{"formula": "reaction Ta(CH3)3Cl2(g) + (CH3)2NNH2(g) → TaN(s) + HCN(g) + H2(g) + 4 CH3(g) + 2 HCl(g)", "xc": "rev-vdW-DF2", "remark": "this method missed its lab check, putting depositions too far uphill", "electronic reaction energy [eV]": 6.99, "reaction free energy with each gas at 1 bar (200 °C) [eV]": 2.15, "reaction free energy with each gas at 1 bar (300 °C) [eV]": 1.33, "reaction free energy with each gas at 1 bar (400 °C) [eV]": 0.51}
{"formula": "4H-silicon carbide", "case": "Sc substituting for Si paired with F substituting for C, 4H polytype, charge 0, on the C site with 4 Si at 1.89 Å and the Si site with 4 C at 1.89 to 1.90 Å, atom: Sc with 1 F at 2.01 Å and 3 C at 2.11 to 2.12 Å, part of the defect", "xc": "PBEsol ΔSCF on r2SCAN geometries", "remark": "such values missed their lab check, which had only other elements", "core-level Sc 2p binding-energy shift (relative to Sc on Si's site at charge -1) [eV]": 0.98}
{"formula": "reconstructed β-Si3N4(0001) surface, free of adsorbates", "case": "recoil ejection of Si from the surface, kick along the outward normal to the Si atom, which has 3 Si-N bonds to the surface and lies 0.66 Å below the highest atom, 1.50 nm² cell at 0 K", "xc": "r2SCAN molecular dynamics", "remark": "not checked against measurements; a weaker kick sends it skimming sideways, and might free it in the end; from the kinematics of one elastic head-on hit from behind, so not a sputtering threshold", "minimum He ion energy to give the threshold recoil [eV]": 39.7, "minimum Ne ion energy to give the threshold recoil [eV]": 17.8, "minimum Ar ion energy to give the threshold recoil [eV]": 17.9, "minimum Kr ion energy to give the threshold recoil [eV]": 23.1, "minimum Xe ion energy to give the threshold recoil [eV]": 29.9, "minimum electron energy to give the threshold recoil [keV]": 188}
{"formula": "magnesium oxide", "sg": "Fm-3m", "case": "Mg vacancy, net spin 3 μB at charge +1 and 2 μB at charge 0", "xc": "r²SCAN", "remark": "one charge would lose its carrier to a band; depends on the cell's size; such barriers missed their lab check, and real ones can be far lower", "classical capture barrier from the configuration-coordinate curves (hole capture at charge 0) [eV]": 0.16, "Marcus capture barrier (hole capture at charge 0) [eV]": 0.16}
{"formula": "RuTi", "sg": "Pm-3m", "case": "Zn impurity, rich limits set by the pure elements or spontaneous vacancies, ignoring other compounds", "xc": "r²SCAN", "remark": "this method missed its lab check; this route is in doubt", "equilibrium activation energy of diffusion by Ru vacancies, from its most stable site (Ru-rich) [eV]": 9.26, "equilibrium activation energy of diffusion by Ru vacancies, from its most stable site (Ti-rich) [eV]": 5.36}
{"formula": "reaction Ru(chd)(CO)3* → Ru(CO)3* + chd* on Ru(10-15) precovered with 11.8 H per nm²", "case": "1.69 nm² cell, chd: 1,3-cyclohexadiene", "xc": "rev-vdW-DF2", "remark": "this method missed its lab check on clean surfaces' barriers; an adsorbed state may be short-lived; DFT didn't follow the whole path", "activation barrier from the adsorbed reactant [eV]": 1.26}
{"formula": "interstitial oxygen near the 4H-SiC(11-20)/SiO2 interface", "case": "1.7 Å into the amorphous SiO2 from interface 1, bonded to 1 O + 1 Si at charge 0, bonded to 2 Si at charge -2, Fermi level at the VBM of 4H-SiC, against O2 molecules", "xc": "HISS", "remark": "one site in one model; not checked against measurements", "formation energy (charge 0) [eV]": 0.69}
{"formula": "product complex of the gas-phase ligand exchange Co(Me-amd)2 + Zn(C2H5)2 → Co(Me-amd)(C2H5) + Zn(Me-amd)(C2H5)", "case": "quartet; Me-amd: N,N'-dimethylacetamidinate", "xc": "r2SCAN-D4//ωB97X-D3(BJ)", "remark": "not checked against measurements", "enthalpy at 298 K relative to the separated reactants [kJ/mol]": -93.7}